Simulation summary

Calculations on CsLiF2 (C2/c) with hybrid DFT (HSE06) yield a computed min. direct gap of 8.59 eV.
Calculations on TiCo2Be (Fm-3m) with DFT (PBEsol) yield a formation energy per atom of -0.46 eV/atom.
With DFT (r2SCAN), we obtain for La4Mn3O12 (R-3) a formation energy per atom of -2.92 eV/atom.
Calculations on Y5CoB (P4/nmm) with DFT (r2SCAN) yield a formation energy per atom of -0.13 eV/atom.
With DFT (PBEsol), we obtain for ZrNi4Sn (F-43m) a mean atomic volume of 13.3 Å3/atom.
With DFT (PBE), we obtain for Rb2LiAgTe2 (P-4m2) a mean atomic volume of 33.4 Å3/atom.
With DFT (r2SCAN), we obtain for RuIr3B4 (P6_3/mmc) a computed VBM–CBM gap of 0.00 eV.
Calculations on Sr2La2NiAlO8 (Cmmm) with r2SCAN+U yield a mean atomic volume of 12.9 Å3/atom.
With DFT (r2SCAN), we obtain for Cs2HgZnF6 (Fm-3m) a computed min. direct gap of 2.33 eV.
Calculations on LiMn6Ge6 (P6/mmm) with DFT (PBE) yield a formation energy per atom of -0.16 eV/atom.
With r2SCAN+rVV10, we obtain for CoO2 (Pbcn) a density ρ of 6.06 g/cm^3, a formation energy with respect to competing phases of 17 meV/atom, a cohesive energy of 4.73 eV/atom and a total DOS at the Fermi energy of 0.18 per eV per atom.
Calculations on Ni6Ga2Si (P-62m) with DFT (PBE) yield a magnetic moment per atom of 0.00 μ_B/atom.
With r2SCAN+rVV10, we obtain for TlReOCl5 (Ama2) a mean atomic volume of 26.2 Å3/atom.
Calculations on Cr2GeO6 (P21) with r2SCAN+U+rVV10 yield a magnetic moment per atom of 0.44 μ_B/atom.
With r2SCAN+rVV10, we obtain for Na3Mn3BiP2 (C2/m) a mean atomic volume of 20.9 Å3/atom.
With DFT (PBE), we obtain for LiB6 (Fm-3m) a compression modulus of 183 GPa.
With DFT (r2SCAN), we obtain for VNi4As2 (P4_2/mnm) a mean atomic volume of 12.7 Å3/atom.
Calculations on BiNi3O6 (C2/m) with r2SCAN+rVV10 yield a computed VBM–CBM gap of 0.00 eV.
With DFT (r2SCAN), we obtain for KNO (P-1) a high-frequency dielectric constant ε_∞ (r2SCAN) of 2.53.
With DD-r2SCANH, we obtain for K2NiS2 (Immm) a computed VBM–CBM gap of 3.10 eV.
Calculations on LaNd3Fe4O12 (Pm) with r2SCAN linear response, Monte Carlo yield an antiferromagnetic ordering temperature T_N from linear-response exchange parameters of 645 K.
Calculations on La2RuP2 (P4/nmm) with DFT (r2SCAN) yield a density ρ of 6.14 g/cm^3, a formation energy with respect to competing phases of 73 meV/atom, a cohesive energy of 5.57 eV/atom and a total DOS at the Fermi energy of 0.44 per eV per atom.
With PBE0, we obtain for RbAg2LuF6 (R3) a magnetic moment per atom of 0.00 μ_B/atom.
Calculations on KN3 (C2/m) with hybrid DFT (HSE06) yield a computed VBM–CBM gap of 5.29 eV.
With r2SCAN+rVV10, we obtain for Rb2Nb2P2S11 (P2_1/m) an exothermicity of the O2 uptake reaction of 5.85 eV per molecule and a first-step O2 uptake by mass of 4.1 %.
Calculations on Na2LiAs (F-43m) with hybrid DFT (HSE06) yield a computed VBM–CBM gap of 1.49 eV.
Calculations on GaCrTe3 (R3m) with r2SCAN+rVV10 (remark: the magnetic order is undecided) yield a magnetic moment per atom of 0.00 μ_B/atom.
Calculations on LaRuC2 (Amm2) with DFT (r2SCAN) yield a formation energy per atom of -0.25 eV/atom.
With DFT (r2SCAN), we obtain for YNiBeSi2 (I-4m2) a compression modulus of 131 GPa.
Calculations on Cu3CdTi4O12 (Im-3) with DFT (r2SCAN) yield a formation energy per atom of -2.33 eV/atom.
With DFT (r2SCAN), we obtain for LiPSO6 (P1) a formation energy per atom of -1.84 eV/atom.
With r2SCAN+U, we obtain for K2CoI3Br (P2_1) a mean atomic volume of 45.9 Å3/atom.